clean Cu(111), (cyclopentadienyl)tris(dimethylamido)hafnium adsorbed on a full inhibitor layer of (dimethylamino)dimethyl(octyl)silane (bound by SiMe2(nOct)(NMe2) → SiC12H28N* + ½ H2; 1.3 per nm²), lateral cell area: 1.48 nm² / transition-state theory on r2SCAN+rVV10 (remark: not checked against measurements; with estimated vibrations) / Arrhenius desorption activation energy of the intact molecule at 250 °C: 0.65 eV / lg(A/s⁻¹) for desorption of the undissociated molecule, T = 250 °C: 19.1 / log10 of the first-order rate constant for molecular desorption in s⁻¹ at 150 °C: 11.3 / log10 of the first-order rate constant for molecular desorption in s⁻¹ at 250 °C: 12.8
pristine (100) surface of TiN, reaction Ru(tmm)(CO)3 → Ru(tmm)(CO)2* + CO* (Ru(tmm)(CO)3 = tricarbonyl(trimethylenemethane)ruthenium) at a full inhibitor layer of iodoethane (bound by EtI → C2H5* + I*; 1.7 per nm²), less one molecule per cell,, lateral cell area: 1.78 nm² / r2SCAN+rVV10 (remark: not checked against measurements) / ΔE<sub>rxn</sub> (separated reactants → adsorbed products): -1.64 eV
clean Ru(0001), reaction C2H5S* + H2 → C2H6S + H* at a full inhibitor layer of diethyl sulfide (bound by Et2S → C2H5S* + C2H5*; 2.5 per nm²), 1.57 nm² periodic slab, gas held at 10 Pa / transition-state theory on rev-vdW-DF2//r2SCAN+rVV10 (remark: r2SCAN+rVV10 missed its lab check on layers' densities and losses; a bond of the adsorbed molecule is much longer than in the gas; the loss may only thin the layer; the reference surface relaxed to a lower form) / log10 of the site-normalised net rate (s⁻¹) at 150 °C, parallel reactions not considered: -10.9 / log10 of the site-normalised net rate (s⁻¹) at 250 °C, parallel reactions not considered: -7.4 / log10 of the site-normalised net rate (s⁻¹) at 350 °C, parallel reactions not considered: -5.0 / log10 of the site-normalised net rate (s⁻¹) at 450 °C, parallel reactions not considered: -3.5
clean W(110), tricarbonyl(cycloheptatriene)molybdenum adsorbed on a full inhibitor layer of butanal (bound by butanal → C4H7O* + ½ H2; 4.0 per nm²), less one molecule per cell,, lateral cell area: 1.48 nm² / rev-vdW-DF2//r2SCAN+rVV10 (remark: not checked against measurements; the adsorbed molecule has taken so much charge that it has all but reacted; the inhibitors move aside, over an unknown barrier) / non-dissociative adsorption energy (negative if bound): -2.54 eV
product state of O-H* + Ru(dmpd)2 → O-Ru(dmpd)* + Hdmpd on amorphous TiO<sub>2</sub> with 4.1 OH per nm², reaction Ru(dmpd)* + H2 → RuH(dmpd)* + H* (with that H on an atom that held the fragment), 1.46 nm² periodic slab, gas held at 10 Pa / transition-state theory on optB88-vdW//r2SCAN+rVV10 (remark: not checked against measurements; one patch of a glass that a learned potential made; the precursor's own reaction is doubtful) / k<sub>B</sub> T² d ln k/dT for the reaction from the adsorbed state at 250 °C: 0.54 eV / log10 of the forward rate constant from the adsorbed state (s⁻¹) at 250 °C: 7.5 / log10 of the backward rate constant (s⁻¹) at 250 °C: 7.0 / log10 of the forward rate per site in s⁻¹ at 250 °C, ignoring the reverse reaction: 0.1
non-crystalline HfO<sub>2</sub> with 6.7 surface OH groups per square nanometer, reaction [C6H6N]* + GaCl3 → Cl* + [C6H6N]GaCl2 at a full inhibitor layer of aniline (bound by aniline + OH* → C6H6N* + H2O; 4.2 per nm²), less one molecule per cell,, lateral cell area: 1.19 nm² / r2SCAN+rVV10 (remark: not checked against measurements; from a constrained structure, not a true saddle; one patch of a glass that a learned potential made) / transition-state energy referenced to the reactants at infinite separation: -0.59 eV / ΔE‡ (from the adsorbed state): 0.60 eV
clean CoSi<sub>2</sub>(111) terminated by a Si-Co-Si trilayer, reaction [C6H6N]* + Ru(tmm)(CO)3 → [C6H6N]Ru(tmm)(CO)2* + CO (Ru(tmm)(CO)3 = tricarbonyl(trimethylenemethane)ruthenium) at a full inhibitor layer of aniline (bound by aniline → C6H6N* + H*; 3.6 per nm²), 1.10 nm² periodic slab, gas held at 10 Pa / transition-state theory on optB88-vdW//r2SCAN+rVV10 (remark: not checked against measurements; from a constrained structure, not a true saddle; the final products' energy is unknown; with estimated vibrations) / log10 of the site-normalised net rate (s⁻¹) at 150 °C, parallel reactions not considered: -56.6 / log10 of the site-normalised net rate (s⁻¹) at 250 °C, parallel reactions not considered: -46.3 / log10 of the site-normalised net rate (s⁻¹) at 350 °C, parallel reactions not considered: -39.4
amorphous MoO3 with 4.1 OH per nm² (a model of molybdenum's native oxide), carrying the product of O-H* + MoO2(acac)2 → O-MoO2(acac)* + Hacac, reaction MoO2(acac)* + H2 → MoHO(OH)(acac)*, lateral cell area: 1.46 nm² / ωB97M-V//r2SCAN+rVV10 (remark: not checked against measurements; a structure isn't fully relaxed; one patch of a glass that a learned potential made; the precursor's own reaction is doubtful) / ΔE‡ (from the adsorbed state): 1.98 eV
Cl-covered α-cristobalite SiO<sub>2</sub>(101) (Cl coverage 4.9 nm⁻²), tetrakis(ethylmethylamido)hafnium adsorbed, lateral cell area: 1.63 nm² / transition-state theory on optB88-vdW//r2SCAN+rVV10 (remark: not checked against measurements) / log10 of the first-order rate constant for molecular desorption in s⁻¹ at 150 °C: 8.8 / log10 of the first-order rate constant for molecular desorption in s⁻¹ at 250 °C: 10.8 / log10 of the first-order rate constant for molecular desorption in s⁻¹ at 350 °C: 12.2 / log10 of the first-order rate constant for molecular desorption in s⁻¹ at 450 °C: 13.1
clean Rh(111), HfCl4 adsorbed on a full inhibitor layer of (dimethylamino)trimethylsilane (bound by SiMe3(NMe2) → SiC5H14N* + ½ H2; 2.0 per nm²), lateral cell area: 0.99 nm² / rev-vdW-DF2//r2SCAN+rVV10 (remark: not checked against measurements; it binds more strongly between the inhibitors; its electronic state is in doubt; r2SCAN+rVV10's magnetism here may be an artefact) / non-dissociative adsorption energy (negative if bound): -0.62 eV
w-CoO(0001) with a bridging OH density of 5.7 × 10¹⁴ cm⁻² (Co native oxide model), reaction [C4H9O3P]H* + Hf(NMe2)4 → [C4H9O3P]Hf(NMe2)3* + HNMe2 (Hf(NMe2)4 = tetrakis(dimethylamido)hafnium) at a full inhibitor layer of butylphosphonic acid (bound by BuPO3H2 → PC4H10O3* + H*; 2.8 per nm²), 1.40 nm² periodic slab, gas held at 10 Pa / transition-state theory on optB88-vdW//r2SCAN+rVV10 (remark: not checked against measurements; a chelated product may be lower; a surface atom is drawn up, over an unknown barrier; an upper limit; this method nearly closes the oxide's gap; with estimated vibrations) / log10 of the site-normalised net rate (s⁻¹) at 350 °C, parallel reactions not considered: 4.0
amorphous Al2O3 with 7.2 OH per nm², carrying the product of O-H* + Mo(PhEt)2 → O-Mo(PhEt)(PhEt·H)*, reaction Mo(PhEt)(PhEt·H)* + H2 → MoH(PhEt)* + PhEt·H2, 2.22 nm² cell / r2SCAN+rVV10 (remark: not checked against measurements; one patch of a glass that a learned potential made; the slab has a lower form) / ΔE<sub>rxn</sub> (separated reactants → adsorbed products): 0.59 eV / reaction energy including product desorption, relative to the separated reactants: 1.83 eV / energy cost of desorbing the volatile by-product: 1.24 eV
amorphous RuO<sub>2</sub> film on Ru(0001) bearing 3.8 OH/nm² (model of the native oxide on Ru), inhibitor layer of 3-hexyne (bound by hexyne → C6H10*), lateral cell area: 1.57 nm² / rev-vdW-DF2//r2SCAN+rVV10 (remark: r2SCAN+rVV10 missed its lab check on layers' densities and losses; its electronic state is in doubt; one more molecule would fit; one patch of a glass that a learned potential made) / mean reaction energy of the molecules added between 0 and 0.6 per nm²: -3.10 eV
Cu2O(100) with 5.6 bridging OH per nm² (a model of copper's native oxide), carrying the product of Mo(cht)(CO)3 → Mo(cht)(CO)2* + CO, reaction Mo(cht)(CO)2* + H2 → Mo(cht)(CO)(H2)* + CO, lateral cell area: 1.43 nm² / HSE06-D3(BJ)//r2SCAN+rVV10 (remark: not checked against measurements; an unconfirmed saddle) / transition-state energy referenced to the reactants at infinite separation: 1.40 eV
rutile SnO<sub>2</sub>(110) bearing 4.7 on-top (terminal) OH and 4.7 bridging OH per square nanometre, reaction O-H* + Ru(tmm)(CO)3 → O-Ru(CO)3(tmm·H)* (Ru(tmm)(CO)3 = tricarbonyl(trimethylenemethane)ruthenium) at a full inhibitor layer of (dimethylamino)trimethylsilane (bound by SiMe3(NMe2) + H* → SiC3H9* + C2H7N; 2.3 per nm²), 1.29 nm² periodic slab, gas held at 10 Pa / transition-state theory on rev-vdW-DF2//r2SCAN+rVV10 (remark: not checked against measurements; from a constrained structure, not a true saddle; other bonds change too; sensitive to the slab's thickness; with estimated vibrations) / k<sub>B</sub> T² d ln k/dT for the reaction from the adsorbed state at 250 °C: 3.62 eV / log10 of the forward rate constant from the adsorbed state (s⁻¹) at 250 °C: -22.0 / log10 of the reaction probability per impingement at T = 250 °C: -37.4
AlN(0001), with NH2 on three in four of the top Al atoms and NH3 on the rest, carrying the product of N-H* + MoCp2H2 → N-MoH2(C5H5)* + CpH, H2 adsorbed, 1.00 nm² cell / optB88-vdW//r2SCAN+rVV10 (remark: not checked against measurements; the polar slab has an unscreened field; the precursor's own reaction is doubtful) / non-dissociative adsorption energy (negative if bound): -0.11 eV
Mo(110)-(2×1)-O (0.5 ML, threefold hollow sites), inhibitor layer of aniline (bound by aniline → C6H6N* + ½ H2), inhibitor coverage 0.6 nm⁻² (molecules), 1.82 nm² cell / r2SCAN+rVV10 / electron work function: 4.58 eV
bare Mo(110) versus 4H-SiC(0001), with one H on each top Si atom, initial uptake of MoF6 with no inhibitor, at 10 Pa precursor / transition-state theory on r2SCAN+rVV10 (no better than guessing on published processes) (remark: this method missed its lab check on sticking probabilities; first steps on ideal surfaces, not a film's selectivity; the limits are for a further step that takes 1 s or no time; this approach missed its lab check on selectivity; uptake on Mo(110) may be too high) / lower limit of log10 of the uptake rate on Mo(110) over that on H-terminated SiC at 250 °C: 15.0 / lower limit of log10 of the uptake rate on Mo(110) over that on H-terminated SiC at 400 °C: 12.5 / lower limit of log10 of the uptake rate on Mo(110) over that on H-terminated SiC at 550 °C: 10.8 / upper bound of lg(r(Mo(110))/r(H-terminated SiC)) at T = 250 °C: 25.9 / upper bound of lg(r(Mo(110))/r(H-terminated SiC)) at T = 400 °C: 21.0 / upper bound of lg(r(Mo(110))/r(H-terminated SiC)) at T = 550 °C: 17.8
hydroxylated hexagonal La<sub>2</sub>O<sub>3</sub>(0001) slab with a surface OH concentration of 10.0 nm⁻², reaction [C6H6N]* + HfCl4 → Cl* + [C6H6N]HfCl3 at a full inhibitor layer of aniline (bound by aniline + OH* → C6H6N* + H2O; 3.3 per nm²), lateral cell area: 1.20 nm² / optB88-vdW//r2SCAN+rVV10 (remark: not checked against measurements; in the adsorbed product the ligand only bridges to the surface; other bonds change too; the slab has a lower form; the surface has many forms, and lower ones may exist) / ΔE<sub>rxn</sub> (separated reactants → adsorbed products): -1.22 eV
distorted bare cubic TaN(100) surface, reaction HfCp2Cl2 → C10H9Cl2Hf* + H* (by C-H scission, with the H going to the surface's N; HfCp2Cl2 = dichlorobis(cyclopentadienyl)hafnium), 1.54 nm² periodic slab, gas held at 10 Pa / transition-state theory on r2SCAN+rVV10 (remark: this method missed its lab check on sticking probabilities; a structure isn't fully relaxed; its electronic state is in doubt; the ideal slab's distortion is peculiar to this cell; with estimated vibrations) / log10(ν / s⁻¹) of the reaction out of the adsorbed state at 250 °C: 12.6 / log10 of the forward rate constant from the adsorbed state (s⁻¹) at 250 °C: 6.4
NH<sub>2</sub>/NH-terminated amorphous Si<sub>3</sub>N<sub>4</sub> (4.3 NH<sub>2</sub>/nm², 4.3 NH/nm²), reaction [C7H5O2]* + MoO2Cl2 → Cl* + [C7H5O2]MoO2Cl at a full inhibitor layer of benzoic acid (bound by PhCOOH + NH2* → C7H5O2* + NH3; 4.3 per nm²), less one molecule per cell,, lateral cell area: 1.16 nm² / optB88-vdW//r2SCAN+rVV10 (remark: not checked against measurements; an unconfirmed saddle; its edge-sharing tetrahedra may be unusually reactive; one patch of a glass that a learned potential made; the slab has a lower form) / transition-state energy referenced to the reactants at infinite separation: 1.24 eV / ΔE‡ (from the adsorbed state): 2.00 eV